Computed values

At the DFT (r2SCAN) level, the (100) surface of V5Al2 (space group C2/m) (film thickness 4.6 Å) shows a mean distance to the nearest neighbour of 2.426 Å, a distance between the film's outermost nuclei of 3.215 Å and a shortest distance between two atoms of 2.193 Å.

According to hybrid DFT (HSE06), the (100) surface of MgZn4S4Se (space group Imm2) (film thickness 7.7 Å) has a mean distance to the nearest neighbour of 2.320 Å, a distance between the film's outermost nuclei of 6.205 Å and a shortest distance between two atoms of 2.279 Å.

At the DFT (r2SCAN) level, the (110) surface of β-PbO2 (film thickness 10.6 Å) shows a mean distance to the nearest neighbour of 2.134 Å, a distance between the film's outermost nuclei of 9.751 Å and a shortest distance between two atoms of 2.108 Å.

At the DFT (r2SCAN) level, the (100) surface of V2WCr3 (space group Cmmm) (6.2 Å film) shows a mean distance to the nearest neighbour of 2.497 Å, a distance between the film's outermost nuclei of 4.216 Å and a shortest distance between two atoms of 2.483 Å.

According to DFT (r2SCAN), the (110) surface of Zr3TiMo2N6 (space group C2/m) (film thickness 8.9 Å) has a mean distance to the nearest neighbour of 2.070 Å, a distance between the film's outermost nuclei of 8.345 Å and a shortest distance between two atoms of 1.938 Å.

At the DFT-PBEsol level, the (100) surface of ZrVSe4 (space group P21) (film thickness 11.1 Å) shows a mean distance to the nearest neighbour of 2.553 Å, a distance between the film's outermost nuclei of 9.417 Å and a shortest distance between two atoms of 2.481 Å.

At the DFT (r2SCAN) level, the (111) surface of Pt3O4 (space group Pm-3n) (film thickness 4.8 Å) shows a mean distance to the nearest neighbour of 1.937 Å, a distance between the film's outermost nuclei of 3.459 Å and a shortest distance between two atoms of 1.907 Å.

According to DFT (r2SCAN), the (101) surface of Sc5Zn4Al (space group P4/mmm) (film thickness 6.5 Å) has a mean distance to the nearest neighbour of 2.807 Å, a distance between the film's outermost nuclei of 5.874 Å and a shortest distance between two atoms of 2.732 Å.

At the DFT (r2SCAN) level, the (110) surface of NbMo3 (space group Fm-3m) (film thickness 11.2 Å) shows a mean distance to the nearest neighbour of 2.687 Å, a distance between the film's outermost nuclei of 8.990 Å and a shortest distance between two atoms of 2.638 Å.

At the DFT (r2SCAN) level, the (001) surface of Ti2NbIn (space group Cmcm) (9.4 Å film) shows a mean distance to the nearest neighbour of 2.749 Å, a distance between the film's outermost nuclei of 7.468 Å and a shortest distance between two atoms of 2.687 Å.

At the DFT-PBEsol level, the (10-10) surface of NbCrSi (space group P-62m) (5.7 Å film) shows a mean distance to the nearest neighbour of 2.462 Å, a distance between the film's outermost nuclei of 4.247 Å and a shortest distance between two atoms of 2.335 Å.

At the hybrid DFT (HSE06) level, the (100) surface of InGa4As4Sb (space group Imm2) (6.2 Å film) shows a mean distance to the nearest neighbour of 2.503 Å, a distance between the film's outermost nuclei of 4.834 Å and a shortest distance between two atoms of 2.453 Å.

At the DFT (r2SCAN) level, the (010) surface of Pb4SnSSe4 (space group C2/m) (film thickness 4.3 Å) shows a mean distance to the nearest neighbour of 2.768 Å, a distance between the film's outermost nuclei of 2.222 Å and a shortest distance between two atoms of 2.717 Å.

At the DFT-PBEsol level, a thin film exposing the (100) face of RuCuAl4 (t ≈ 12 Å, outermost Al atoms replaced with In) shows a mean distance to the nearest neighbour of 2.524 Å, a height between the outermost atoms of 11.25 Å and a distance from a replaced site to the nearest atom of the rest of the film of 2.661 Å.

According to DFT-PBEsol, a thin film exposing the (110) face of Pd2AgSb (around 9 Å in thickness, indices relative to the ordered structure's axes, outermost Ag exchanged for Au) has a mean distance to the nearest neighbour of 2.742 Å, a height between the outermost atoms of 7.085 Å and a distance from a replaced site to the nearest atom of the rest of the film of 2.801 Å.

According to DFT (r2SCAN), the (100) surface of CaPt2Ga2 (space group I4/mmm) (6.1 Å film) has a mean distance to the nearest neighbour of 2.612 Å, a distance between the film's outermost nuclei of 4.109 Å and a shortest distance between two atoms of 2.475 Å.

According to DFT (r2SCAN), the (10-10) surface of Ca2Cu3Ga (space group P63/mmc) (film thickness 9.2 Å) has a mean distance to the nearest neighbour of 2.645 Å, a distance between the film's outermost nuclei of 8.093 Å and a shortest distance between two atoms of 2.439 Å.

At the DFT (r2SCAN) level, the (010) surface of Hg3SeTe2 (space group Imm2) (6.8 Å film) shows a mean distance to the nearest neighbour of 2.718 Å, a distance between the film's outermost nuclei of 4.942 Å and a shortest distance between two atoms of 2.644 Å.

At the DFT (r2SCAN) level, the (10-10) surface of GaBiTe2 (space group R-3m) (film thickness 7.6 Å) shows a mean distance to the nearest neighbour of 2.935 Å, a distance between the film's outermost nuclei of 7.322 Å and a shortest distance between two atoms of 2.834 Å.

According to DFT-PBEsol, the (10-10) surface of InBiSe2 (space group R-3m) (film thickness 6.1 Å) has a mean distance to the nearest neighbour of 2.760 Å, a distance between the film's outermost nuclei of 6.283 Å and a shortest distance between two atoms of 2.614 Å.

According to DFT (r2SCAN), the (110) surface of PdCuZnAl (space group P4mm) (film thickness 10.7 Å) has a mean distance to the nearest neighbour of 2.529 Å, a distance between the film's outermost nuclei of 8.685 Å and a shortest distance between two atoms of 2.497 Å.

According to DFT (r2SCAN), the (001) surface of Fe3Ni8 (space group C2/m) (film thickness 8.6 Å) has a mean distance to the nearest neighbour of 2.422 Å, a distance between the film's outermost nuclei of 7.671 Å and a shortest distance between two atoms of 2.377 Å.

According to hybrid DFT (HSE06), the (101) surface of Cs2PoCl2Br4 (space group I4/mmm) (film thickness 18.8 Å) has a mean distance to the nearest neighbour of 2.936 Å, a distance between the film's outermost nuclei of 16.13 Å and a shortest distance between two atoms of 2.597 Å.

According to DFT (r2SCAN), the (110) surface of MgZrZn2 (space group Fm-3m) (11.5 Å film) has a mean distance to the nearest neighbour of 2.780 Å, a distance between the film's outermost nuclei of 9.671 Å and a shortest distance between two atoms of 2.710 Å.